Simulation summary

- Cu3Ni (Pm-3m), (111) surface, 8.2 Å film: DFT-PBEsol calculated band gap 0.00 eV; vs experimental value: bulk Cu0.75Ni0.25 (alloy, Fm-3m): band gap = 0 eV (metallic, no gap)
- Al2N4ScY (#65): DFT-PBE calculated band gap 0.84 eV
- IrMn3 (#194), (0001) slab, 6.0 Å thick film: DFT-PBEsol (remark: doubtful) calculated band gap 0.00 eV; vs experimental value: bulk IrMn3 (L12 (AuCu3 type), Pm-3m): band gap = 0 eV (metallic, no gap)
- CaSiSr (#62), (001) slab, 18.0 Å thick film: GLLB-SC calculated band gap 1.37 eV
- Al3As6Ga2In (#1): DFT-PBE calculated band gap 0.71 eV
- C6Nb3Ta2W (#12), (100) slab, 9.4 Å thick film: DFT-PBE calculated band gap 0.00 eV
- Ga2Al3Sb5 (Cm), (11-20) surface, 8.7 Å film: MS2 calculated band gap 0.89 eV
- HfC, (001) film, about 12 Å thick, with W for the outermost Hf: DFT-PBE calculated band gap 0.00 eV
- rock salt strontium selenide: r2SCAN0 calculated band gap 4.08 eV; vs experimental value: optical gap = 3.73 eV (NaCl type, 300 K, absorption edge)
- magnesium metasilicate (MgSiO3) (#12): DFT-PBE calculated band gap 4.60 eV; vs experimental value: MgSiO3 (enstatite, Pbca): band gap = 8.8 eV (300 K, normal-incidence specular reflectance)
- NiPdV (#44), (110) slab, 4.3 Å thick film: DFT-PBEsol calculated band gap 0.00 eV
- BaCaHfO6Sn (#82): HSE06+D3(BJ) calculated band gap 5.79 eV
- CoPd, (11-20) surface slab, roughly 8 Å in thickness, outermost Pd sites occupied by Pt: AM05 calculated band gap 0.00 eV
- HgCdSe2 (P3m1): DFT-PBE calculated band gap 0.00 eV
- indium(I) iodide (InI) (#63), (001) slab, 4.7 Å thick film: DFT-PBE calculated band gap 2.05 eV
- AgLi, (10-10) surface slab, roughly 8 Å in thickness, outermost Li sites occupied by Au: DFT-PBE calculated band gap 0.00 eV